Computed values

r2SCAN+rVV10 predicts that the reaction SiH2Cl* → SiH2* + Cl* (decomposition of an adsorbed fragment; the group's Cl moves to a surface Si atom that is three or more bonds from its site, and its Si atom bonds to a surface Si atom that is two bonds from its site) at the two atoms of one dimer (Si-SiH2Cl and Si-Cl) on otherwise clean Si(001)-2×1 with an in-plane strain of +1.5% (surface cell area 2.44 nm²) (remark: a bare dimer is flat rather than buckled in some state; on this stretched face a flat dimer may be lower) has a ZPE(TS) − ZPE(initial state of the path) of -0.03 eV. r2SCAN+rVV10 gives the reaction Mg(C5H5)2(g) → MgC5H5* + C5H5* (dissociative adsorption; MgC5H5 goes to the As atom and C5H5 to the Ga atom) at two bonded surface atoms (bare Ga and bare As) on bare GaAs(110) surface (surface cell area 1.35 nm²) (remark: the saddle covers only part of the step) a ZPE correction to the activation barrier, relative to the adsorbed state of -0.02 eV and a ZPE correction to the transition state energy, referenced to the separated reactants of -0.01 eV. r2SCAN+rVV10 gives the reaction O-H* + TiF4 → O-TiF3* + HF (first ligand exchange) on α-cristobalite SiO₂(101) at a hydroxyl coverage of 4.9 nm⁻² (one OH per silanol Si) (1.63 nm² surface cell) a ZPE correction to the activation energy relative to the adsorbed state of -0.07 eV, a ZPE correction to the TS energy (relative to separated reactants) of -0.03 eV, a change in zero-point energy upon adsorption, before any reaction of 0.05 eV and a ZPE(separated products) − ZPE(separated reactants) of -0.07 eV. r2SCAN+rVV10 gives the reaction SiH3Cl(g) → SiH2Cl* + H* (dissociative adsorption) at the two atoms of one dimer (bare Ge and bare Ge) on clean Ge(001)-(2×1) (surface cell area 2.56 nm²) a ZPE correction to the activation barrier, relative to the adsorbed state of -0.05 eV, a ZPE correction to the transition state energy, referenced to the separated reactants of -0.04 eV, a ZPE(adsorbed state before reaction) − ZPE(separated reactants) of 0.01 eV and a ZPE(product) − ZPE(separated reactants) of 0.02 eV.